First-principles data

Q: What does r2SCAN, from the optical spectrum give for Bi2 Li4 O1 (I4/mmm)?
A: The plasma frequency ω_p of the free electrons is 6.65 eV.

Q: What does r2SCAN meta-GGA give for ZrCdTl6 (P4/mmm)?
A: The calculated electronic band gap is 0.00 eV.

Task: estimate the rev-vdW-DF2 result for LuTe3 (Cmcm).
Answer: volume per atom 29.2 Å^3/atom

Q: What does r2SCANh give for Al1 Ge1 In1 N4 Zn1 (I-4)?
A: The calculated electronic band gap is 2.69 eV.